Simulation summary

## wurtzite AlN (P63mc), Hg on Al's site, charge 0, spin 1/2, about C3v symmetry, nucleus: N with 3 Al at 1.89 Å and 1 Hg at 2.27 Å, with the most spin
PBEsol on HSE06 geometries results
¹⁴N isotropic hyperfine coupling constant: 11.1 MHz
dipolar hyperfine coupling T of ¹⁴N (A∥ = A<sub>iso</sub> + 2T): 19.4 MHz
C<sub>Q</sub>(¹⁴N): 4.31 MHz
net spin within the atom's Voronoi cell: 0.396 electrons